When interstitial C solute atom at the Σ27 asymmetric grain boundary of bcc Mo, (1 -4 1)/(-11 -4 5), 35.4° (ML-potential energy ranking 64 of 67 (1 = lowest energy), solute loading 0.79 atoms per nm²) is calculated with LAK + Landauer transport (remark: the same calculation in r2SCAN missed its lab check on pure metals' clean boundaries), the specific resistance added to the clean boundary's is 0.045 fΩ m², the specific resistance is 1.04 fΩ m², the mean electron reflection probability (incident from the (1 -4 1) grain) is 55.4 %, the mean electron reflection probability (incident from the (-11 -4 5) grain) is 54.6 % and the Landauer conductance per area is 0.5285 ×10¹⁵ S/m². When S at the Σ27 (115)[1-10] symmetric tilt grain boundary in fcc Cu (on Cu sites, solute coverage 1.0 atoms/nm²) is calculated with r²SCAN + Landauer transport (remark: this method missed its lab check on pure metals' clean boundaries; may depend on the cell's size; may not be converged; the boundary changed form in its last relaxation), the specific resistance added to the clean boundary's is 0.13 fΩ m², the specific resistance is 0.252 fΩ m², the mean electron reflection probability is 22.1 % and the Landauer conductance per area is 0.8791 ×10¹⁵ S/m². When interstitially dissolved carbon at the asymmetric 70° boundary between (10 -6 -4 1) and (8 -6 -2 -9) facing planes in hcp ruthenium (ML-potential energy ranking 69 of 94 (1 = lowest energy), solute loading 0.99 atoms per nm²) is calculated with LAK + Landauer transport (remark: the same calculation in r2SCAN missed its lab check on pure metals' clean boundaries), the specific resistance added to the clean boundary's is 0.032 fΩ m², the specific resistance is 0.797 fΩ m², the mean electron reflection probability (incident from the (10 -6 -4 1) grain) is 52.9 %, the mean electron reflection probability (incident from the (8 -6 -2 -9) grain) is 58.6 % and the Landauer conductance per area is 0.6991 ×10¹⁵ S/m².